DFT results

r²SCAN gives Pb3ZnSnGe4O14 (C2) an E$_{form}$ of -1.69 eV/atom.
PBEsol predicts that SiC: 4H-SiC with 2 N added and 3 C removed, in charge state +2, structure d0c55e has a ΔE vs. initial structure of 0.30 eV.